DFT results

LiCdIn2Cl5 [Cmc21]
functional: r²SCAN+rVV10
shortest Li–Cl bond length: 2.31 Å
shortest Cd–Cl bond length: 2.61 Å
shortest In–Cl bond length: 2.99 Å

BaSn4Zn [Cmcm, No. 63]
functional: r²SCAN
real part of the dielectric function at 633 nm: -2.7
imaginary permittivity ε″ at 633 nm: 22